First-principles data

Task: estimate the r2SCAN+rVV10 result for Ag2AuSbTe4 (P2/m, monoclinic).
Answer: calculated band gap 0.00 eV

Q: What does r2SCAN give for Y2IrSn (P4/mmm)?
A: The hyperbolic bandwidth is 0.00 eV and the interband ε2 averaged over 800–2500 nm is 27.

Q: What does r2SCAN give for Y2HfIr2In3 (Amm2, orthorhombic)?
A: The formation energy from the elements is -0.72 eV/atom.

Q: What does r2SCAN give for LaMg6Zn2 (P4/mmm, tetragonal)?
A: The volume-normalized absorption cross section of a small nanosphere in water (400–700 nm) is 10 μm²/μm³ and the volume-normalized absorption cross section of a small nanosphere in water (700–1350 nm) is 3.4 μm²/μm³.